Simulation summary

LiCr3O8 in C2/m; r2SCAN meta-GGA; largest site-resolved magnetic moment 2.25 μ_B; spontaneous magnetization 0.00 T; FM stabilisation energy against the most favourable competing order -7 meV per magnetic atom